{"compound": "In4Pt7Ir2Hf7", "space_group": "Amm2", "method": "the learned potential PET-MAD, at its own relaxed structure and not DFT's", "volume by a learned potential [Å³ per atom]": 18.69, "formation energy by a learned potential [eV per atom]": -0.876, "energy above rivals by a learned potential [meV per atom]": 125}
{"compound": "YMgTa2N4", "space_group": "P-3m1", "method": "the learned potential PET-MAD, at its own relaxed structure and not DFT's", "volume by a learned potential [Å³ per atom]": 11.22, "formation energy by a learned potential [eV per atom]": -1.459, "energy above rivals by a learned potential [meV per atom]": 80}
{"compound": "PbF3", "space_group": "R-3", "method": "the learned potential PET-MAD, at its own relaxed structure and not DFT's", "volume by a learned potential [Å³ per atom]": 18.34, "formation energy by a learned potential [eV per atom]": -2.258, "energy above rivals by a learned potential [meV per atom]": 16}
{"compound": "Ta3N2", "space_group": "P-31m", "method": "the learned potential PET-MAD, at its own relaxed structure and not DFT's", "volume by a learned potential [Å³ per atom]": 12.35, "formation energy by a learned potential [eV per atom]": -1.086, "energy above rivals by a learned potential [meV per atom]": 51}